Calculated properties

Formula & Case & Method & Remark & Result \\
\hline
a-InGaZnO4 (low density, 5.24 g/cc) & Ga atom (neighbours O at 1.81, 1.82, 1.90 and 1.90 Å; nearest metal Ga at 2.98 Å), pristine, quenched model 5 & r2SCAN & not checked against measurements; a learned potential made the glass & initial-state ΔBE(Ga 1s) vs. the Ga mean in the defect-free film 0.03 eV \\
amorphous indium gallium zinc oxide with an atomic ratio of In:Ga:Zn = 4:2:3 & Ga atom (bonded to 4 O; 3.83 Å from the defect) at an O vacancy (charge 0; the missing O was bonded to 2 In and 2 Ga; nearest metals Ga at 1.5 Å, Ga at 1.9 Å, In at 2.4 Å, In at 2.5 Å and Zn at 3.5 Å) & r2SCAN & not checked against measurements; a learned potential made the glass; it may ionize in a larger cell; with the core hole its sign may differ & initial-state ΔBE(Ga 1s) vs. the Ga mean in the defect-free film -0.17 eV; Ga 1s binding energy shift without final-state effects, relative to the same atom in the absence of the defect 0.05 eV \\
non-crystalline In-Ga oxide of metal composition In:Ga = 1:2 & Ga atom (neighbours O at 1.91, 1.92, 1.94, 1.95 and 1.99 Å; nearest metal Ga at 2.92 Å; 2.41 Å from the defect) at interstitial H (charge +1; as a hydroxyl; nearest metals Ga at 2.4 Å, Ga at 2.4 Å, Ga at 2.7 Å, Ga at 2.8 Å and Ga at 3.0 Å) & r2SCAN & not checked against measurements; a learned potential made the glass; includes a lasting rearrangement of the glass; without the cell's charged background, about 0.2 eV higher per unit of positive charge; with the core hole its sign may differ & initial-state ΔBE(Ga 1s) vs. the Ga mean in the defect-free film -0.19 eV; Ga 1s binding energy shift without final-state effects, relative to the same atom in the absence of the defect -0.32 eV \\
am-Ga2O3 & Ga atom (bonded to 4 O; 3.81 Å from the defect) at an O vacancy holding two H (charge +2; as one H on metal and a hydroxyl; the missing O was bonded to 3 Ga; nearest metals Ga at 1.8 Å, Ga at 1.9 Å, Ga at 2.4 Å, Ga at 3.1 Å and Ga at 3.5 Å) & r2SCAN & not checked against measurements; a learned potential made the glass; without the cell's charged background, about 0.2 eV higher per unit of positive charge; with the core hole its sign may differ & initial-state ΔBE(Ga 1s) vs. the Ga mean in the defect-free film -0.27 eV; Ga 1s binding energy shift without final-state effects, relative to the same atom in the absence of the defect -0.09 eV \\
amorphous indium gallium zinc oxide with an atomic ratio of In:Ga:Zn = 1:1:2 & Ga atom (bonded to 4 O; 3.94 Å from the defect) at interstitial H (charge -1; as H on metal; nearest metals Ga at 1.6 Å, Ga at 2.4 Å, In at 2.4 Å, Zn at 2.5 Å and Zn at 3.2 Å) & r2SCAN & not checked against measurements; a learned potential made the glass; usually not the lowest form at this charge; without the cell's charged background, about 0.2 eV higher per unit of positive charge; with the core hole its sign may differ & initial-state ΔBE(Ga 1s) vs. the Ga mean in the defect-free film 0.17 eV; Ga 1s binding energy shift without final-state effects, relative to the same atom in the absence of the defect 0.06 eV \\
amorphous indium gallium zinc oxide with an atomic ratio of In:Ga:Zn = 1:3:2 & Ga atom (with a share of the trapped electrons; neighbours O at 1.80, 1.86 and 1.96 Å; nearest metal Ga at 2.47 Å; 1.45 Å from the defect) at an O vacancy (charge 0; the missing O was bonded to 3 Ga; nearest metals Ga at 1.4 Å, Ga at 1.7 Å, Ga at 2.1 Å, Ga at 3.5 Å and Ga at 3.5 Å) & r2SCAN & not checked against measurements; a learned potential made the glass; with the core hole its sign may differ & initial-state ΔBE(Ga 1s) vs. the Ga mean in the defect-free film -0.13 eV; Ga 1s binding energy shift without final-state effects, relative to the same atom in the absence of the defect 0.26 eV \\
amorphous indium gallium zinc oxide with an atomic ratio of In:Ga:Zn = 2:1:1 & Ga atom (bonded to 4 O; 3.75 Å from the defect) at an O vacancy holding two H (charge 0; as two H on metals; the missing O was bonded to 4 In; nearest metals In at 1.9 Å, In at 2.4 Å, In at 2.6 Å, In at 3.5 Å and In at 3.6 Å) & r2SCAN & not checked against measurements; a learned potential made the glass; includes a lasting rearrangement of the glass; with the core hole its sign may differ & initial-state ΔBE(Ga 1s) vs. the Ga mean in the defect-free film 0.33 eV; Ga 1s binding energy shift without final-state effects, relative to the same atom in the absence of the defect -0.01 eV \\
amorphous indium gallium zinc oxide with an atomic ratio of In:Ga:Zn = 1:2:1 & Ga atom (bonded to 4 O; 3.05 Å from the defect) at interstitial H (charge +1; as a hydroxyl; nearest metals Zn at 2.4 Å, In at 2.6 Å, In at 2.6 Å, Ga at 2.9 Å and Ga at 3.0 Å) & r2SCAN & not checked against measurements; a learned potential made the glass; without the cell's charged background, about 0.2 eV higher per unit of positive charge; with the core hole its sign may differ & initial-state ΔBE(Ga 1s) vs. the Ga mean in the defect-free film 0.12 eV; Ga 1s binding energy shift without final-state effects, relative to the same atom in the absence of the defect 0.32 eV \\
amorphous indium gallium zinc oxide with an atomic ratio of In:Ga:Zn = 5:1:3 & Ga atom (bonded to 4 O; 2.86 Å from the defect) at interstitial H (charge -1; as a hydroxyl; nearest metals Ga at 2.4 Å, In at 2.4 Å, In at 2.7 Å, Ga at 2.9 Å and In at 2.9 Å) & r2SCAN & not checked against measurements; a learned potential made the glass; the structure isn't a minimum in HSE06; metals trap two of the electrons, and in HSE06 such forms are almost never as stable as charge +1; includes a lasting rearrangement of the glass; without the cell's charged background, about 0.2 eV higher per unit of positive charge; with the core hole its sign may differ & initial-state ΔBE(Ga 1s) vs. the Ga mean in the defect-free film 0.26 eV; Ga 1s binding energy shift without final-state effects, relative to the same atom in the absence of the defect 0.17 eV \\
amorphous indium gallium zinc oxide with an atomic ratio of In:Ga:Zn = 3:1:2 & Ga atom (bonded to 4 O; 2.89 Å from the defect) at an O vacancy (charge +2; the missing O was bonded to 1 In, 1 Ga and 2 Zn; nearest metals Zn at 2.3 Å, In at 2.7 Å, Zn at 2.7 Å, Ga at 2.9 Å and Ga at 3.3 Å) & r2SCAN & not checked against measurements; a learned potential made the glass; without the cell's charged background, about 0.2 eV higher per unit of positive charge; with the core hole its sign may differ & initial-state ΔBE(Ga 1s) vs. the Ga mean in the defect-free film 0.12 eV; Ga 1s binding energy shift without final-state effects, relative to the same atom in the absence of the defect -0.09 eV \\
amorphous indium gallium zinc oxide with an atomic ratio of In:Ga:Zn = 2:1:2 & Ga atom (bonded to 4 O; 2.97 Å from the defect) at interstitial H (charge +1; as a hydroxyl; nearest metals Zn at 2.4 Å, Zn at 2.5 Å, In at 2.8 Å, Ga at 3.0 Å and In at 3.1 Å) & r2SCAN & not checked against measurements; a learned potential made the glass; without the cell's charged background, about 0.2 eV higher per unit of positive charge; with the core hole its sign may differ & initial-state ΔBE(Ga 1s) vs. the Ga mean in the defect-free film 0.10 eV; Ga 1s binding energy shift without final-state effects, relative to the same atom in the absence of the defect 0.20 eV \\
non-crystalline In-Ga oxide of metal composition In:Ga = 1:5 & Ga atom (bonded to 4 O; 3.85 Å from the defect) at an O vacancy (charge 0; the missing O was bonded to 3 Ga; nearest metals Ga at 1.5 Å, Ga at 1.6 Å, Ga at 2.3 Å, In at 3.1 Å and Ga at 3.4 Å) & r2SCAN & not checked against measurements; a learned potential made the glass; with the core hole its sign may differ & initial-state ΔBE(Ga 1s) vs. the Ga mean in the defect-free film 0.46 eV; Ga 1s binding energy shift without final-state effects, relative to the same atom in the absence of the defect -0.12 eV \\